First-principles data

We ran hybrid DFT (HSE06) on rock-salt gallium telluride (+0.5% uniaxial strain along [110]) and found that its calculated band gap is 0.00 eV. In experiments on unstrained GaTe (C2/m), the band gap is 1.69 eV (298 K).
When cadmium ferrite (CdFe₂O₄) (No. 74) is calculated with DFT-PBEsol, the shear modulus (Hill average) is 52.82 GPa, the Young's modulus (Hill average) is 143.1 GPa, the largest spin moment on one atom is 3.560 μB, the Poisson's ratio (Hill average) is 0.354, the longitudinal speed of sound in a polycrystal is 6.227 km/s and the transverse speed of sound in a polycrystal is 2.959 km/s.
When Nb₈Ti₃AlMo₄ (No. 221) is calculated with MACE-MPA-0 (machine-learned potential), the lowest optical phonon at the zone centre (negative if imaginary) is 113.8 cm⁻¹.
When Ge₆Si₅C₃ (No. 8) is calculated with PET-OMAD-S (machine-learned potential), the energy of formation is 0.30 eV/atom.
We ran GW (G₀W₀@PBEsol) on B2 PdAl and found that its density of states within about 0.2 eV of the Fermi level is 0.311 states/eV per atom and its mean Fermi velocity is 10.54 10⁵ m/s.
We ran DFT-PBEsol on YInN₂ (No. 12) and found that its hole mass (harmonic mean over directions) is 0.616 m_e.
We ran hybrid DFT (HSE06) on MgPb₂Sn₂Se₅ (No. 160) and found that its calculated smallest direct gap is 0.422 eV.
We ran DFT (r2SCAN) on La₃RuGa (No. 69) and found that its volume is 26.4 Å³/atom.
When In₄Al₃NAs₆ (No. 160) (+4.5% biaxial strain in the (0001) plane, other dimensions held) is calculated with hybrid DFT (HSE06), the calculated band gap is 0.00 eV.
We ran MACE-MPA-0 (machine-learned potential) on MnFe₂Pt₂Co₅ (No. 123) (remark: without LO-TO splitting) and found that its top optical phonon is 232 cm-1.
We ran DFT (LDA) on AlB4N5 (I-4) and found that its calculated smallest direct gap is 4.593 eV.
We ran MACE-MPA-0 (machine-learned potential) on Co₂CuAl (No. 123) and found that its volume is 11.5 Å³/atom.
When SiO2 (C2/m) is calculated with hybrid DFT (HSE06), the energy of formation is -2.92 eV/atom. When SiO2 (phase not stated) is measured, the formation enthalpy is -217.7 kcal/mol (298 K, crystalline).
When NbSTe (No. 8) (at 3 GPa) is calculated with rVV10 (remark: doubtful: the average over energy may be far from the value at the Fermi level itself, and can even change the other way), the density of states within about 0.4 eV of the Fermi level is 0.722 states/eV per atom.
We ran DFT (r2SCAN) on In₃Al₃N₅Sb (No. 156) and found that its density is 5.546 g/cm³, its mean distance to the nearest neighbour is 2.051 Å, its lattice constant a is 3.248 Å, its lattice constant c is 20.23 Å and its mean distance from the N site to its 4 nearest neighbours is 2.022 Å.
When YbI2 (Pnma) (on the lattice of EuI2) is calculated with DFT-PBEsol, the bulk modulus is 9 GPa.
We ran HSE06+BSE on MgSnSi₂O₇ (No. 5) (on the lattice of MgTiSi2O7) and found that its reflectance at 589 nm is 8.257 % and its refractive index at 589 nm is 1.806.
When Ta8Ni3Pt (I4/m) is calculated with PET-OMat-S (machine-learned potential), the volume is 16.2 Å³/atom.
When Y₂BiO₂ (No. 139) is calculated with DFT (r2SCAN), the volume is 20.2 Å³/atom.
When W₂RuNi (No. 123) is calculated with PET-OMat-S (machine-learned potential), the shear modulus (Hill average) is 119.8 GPa, the Young's modulus (Hill average) is 313.8 GPa, the elastic constant C11 is 353.9 GPa, the elastic constant C12 is 265.8 GPa, the elastic constant C13 is 203.4 GPa and the elastic constant C33 is 418.1 GPa.
When MgCd2ZnTe4 (Pmm2) is calculated with PET-OMAD-S (machine-learned potential), the volume is 32.4 Å³/atom.
When CoPt₄ (No. 139) (-1.6% biaxial strain in the (001) plane) is calculated with DFT-PBEsol, the strain normal to the (001) plane is 1.933 %.
We ran hybrid DFT (HSE06) on PbZrO3 (R-3) (remark: doubtful: it relaxed to a cell whose proportions differ from the given one's by over 8%) and found that its calculated band gap is 4.03 eV.
When cobalt (Co) (No. 229) is calculated with DFT (r2SCAN), the net moment is 1.94 μB/atom. As measured, it has a saturation moment per atom of 1.41 μB (bcc).
We ran DFT-PBEsol on CuCd₂ScTe₄ (No. 39) and found that its mean electron mass is 0.28 m_e.
When RbCaSbBr₆ (No. 149) is calculated with DFT (LDA) (remark: doubtful: it relaxed to a cell whose proportions differ from the given one's by over 8%), the mean electron mass is 0.73 m_e.
When Mn2CoPb3 (Cmmm) is calculated with TASK, the net moment is 1.52 μB/atom.
When VSn2Pt2S10 (P-3m1) is calculated with r2SCAN+D3(BJ), the lattice constant a is 3.552 Å, the lattice constant c is 27.67 Å, the density is 5.489 g/cm³ and the mean distance to the nearest neighbour is 2.455 Å.
When Cd₄Zn₄Se₇Te (No. 25) (+4.5% shear strain between [001] and [100]) is calculated with DFT (r2SCAN), the hole mass (harmonic mean over directions) is 0.284 m_e, the energy relative to the unstrained cell is 4.653 meV/atom and the shear stress is 1.248 GPa.
We ran rVV10 on rutile SnO2 (P42/mnm) (-0.8% uniaxial strain along [110]) and found that its calculated smallest direct gap is 0.441 eV. Measurements on SnO2 (P42/mnm) find a band gap of 3.5 eV (n-type electrode).
We ran BLYP on Fe₂Co₃Ga (No. 12) and found that its net moment is 1.54 μB/atom.
We ran DFT (r2SCAN) on GaSnBi₂ (No. 225) and found that its density of states within about 0.2 eV of the Fermi level is 0.611 states/eV per atom.